Calculated properties

Ru$_3$V (P6$_3$/mmc, No. 194)
functional: DFT-r2SCAN
CIE 1976 lightness: 86
colour parameter a*: -1
CIELAB b*: -3
CIELAB chroma C*: 3

LiHCl$_2$ (Cm, No. 8)
functional: r2SCAN+rVV10
cell volume per atom: 19 Å3/atom